First-principles data

Q: What does transition-state theory on rev-vdW-DF2//r2SCAN+rVV10 (no better than guessing on published processes) give for the initial uptake of Mo(C6H6)2 after the inhibitor bis(dimethylamino)dimethylsilane (100 Pa; a layer with a one-molecule gap in each cell wherever it stays) on uncovered Mo(110) vs. NH₂/NH-terminated amorphous Si₃N₄ (4.3 and 4.3 per nm² respectively) (p_precursor = 10 Pa) (remark: this method missed its lab check on sticking probabilities; first steps on ideal surfaces, not a film's selectivity; one patch of a glass that a learned potential made; the limits are for a further step that takes 1 s or no time; the slab has a lower form; this approach missed its lab check on selectivity; uptake on Mo(110) may be too high; uptake on Si3N4 may be too low)?
A: The lower limit of log_10[R_uptake(Mo(110))/R_uptake(Si₃N₄)] at 150 °C is 18.0, the lower limit of log_10[R_uptake(Mo(110))/R_uptake(Si₃N₄)] at 250 °C is 15.6, the lower limit of log_10[R_uptake(Mo(110))/R_uptake(Si₃N₄)] at 350 °C is 13.9, the upper limit of the log10 uptake-rate ratio Mo(110)/Si₃N₄ at 150 °C is 21.6, the upper limit of the log10 uptake-rate ratio Mo(110)/Si₃N₄ at 250 °C is 18.3 and the upper limit of the log10 uptake-rate ratio Mo(110)/Si₃N₄ at 350 °C is 16.0.